Within DFT-HSE06, Hg4CdZn3Te8 (Cm, monoclinic) is found to have a computed band gap of 0.74 eV.

Within DFT-HSE06, the (001) surface of BaCu2S2 (Pnma) (20.4 Å film) is found to have a computed band gap of 1.78 eV. Experimentally, bulk BaCu2S2 (α, Pnma) has a band gap of 2.3 eV.

Al4Co6MoTi (I4/mmm, tetragonal) was studied in BEEF-vdW, where its computed band gap equals 0.00 eV.

Al4Pd5Ta (P4/mmm, tetragonal) was studied in vdW-DF2, where its computed band gap equals 0.00 eV.

Within DFT-HSE06, a (110) slab of CdBa (Pm-3m, cubic) (8.8 Å film) is found to have a computed band gap of 0.00 eV.

The (110) surface of Pt2NiCu3 (C2/m) (10.1 Å film) was studied in DFT-HSE06, where its computed band gap equals 0.00 eV.

Within DFT-HSE06, a (010) slab of K2HSBr (P21/m, monoclinic) (12.0 Å film) is found to have a computed band gap of 4.07 eV.

Within DFT-HSE06, a (110) slab of Pd2GeSi (P4mm, tetragonal) (14.5 Å film) is found to have a computed band gap of 0.00 eV.

A 2D form of Ag2TeI6 (P-31m, trigonal) (1 layer) was studied in HSE06+D3, where its computed band gap equals 2.50 eV.

The (001) surface of Hf2Co4Ga3 (C2/m) (7.8 Å film) was studied in DFT-HSE06, where its computed band gap equals 0.00 eV.

wolframite-type WMgO4 was studied in DFT-HSE06, where its computed band gap equals 4.88 eV. In the lab, it shows a band gap of 4.06 eV (wolframite, direct, optical absorption).

The (001) surface of TiNi4P2 (P42/mnm) (8.8 Å film) was studied in DFT-HSE06, where its computed band gap equals 0.00 eV.

Within DFT-PBEsol, PbCu2Te3 (Cm, monoclinic) is found to have a computed band gap of 0.00 eV.

A (11-20) slab of NiSrH6 (R-3m, rhombohedral) (9.3 Å film) was studied in DFT-HSE06, where its computed band gap equals 3.10 eV.

Within DFT-HSE06, a (100) slab of AlIr2ZrCa (I-4m2, tetragonal) (6.3 Å film) is found to have a computed band gap of 0.00 eV.

CrMoTa4 (P4/mmm, tetragonal) was studied in DFT-HSE06, where its computed band gap equals 0.00 eV.

Within DFT (LDA), a (110)-oriented film of Zn4AgLa5 (about 8 Å thick, with Au for the outermost Ag) is found to have a computed band gap of 0.00 eV.

A (110) slab of Ba2P (Fd-3m, cubic) (11.6 Å film) was studied in HISS, where its computed band gap equals 0.00 eV.

Within HSE12, a 2D form of Mo2SeTe3 (P2/m, monoclinic) (1 layer) is found to have a computed band gap of 1.74 eV.

Within HISS, a (010) slab of Al4Cu2Co (Cm, monoclinic) (5.5 Å film) is found to have a computed band gap of 0.00 eV.

HfNbS2Te2 (Cm) was studied in DFT (LDA), where its computed band gap equals 0.00 eV.

A (110) slab of In2Ba3Ge4 (C2/m, monoclinic) (8.4 Å film) was studied in r2SCAN+SOC (remark: doubtful: the gap is so narrow that the bands may be crossed or inverted), where its computed band gap equals 0.11 eV.

Within HSEsol, Al6CuLa2Si4 (R-3m, rhombohedral) is found to have a computed band gap of 0.00 eV.

A (110) slab of MgCN2 (I-42d, tetragonal) (6.3 Å film) was studied in DFT-HSE06, where its computed band gap equals 5.54 eV.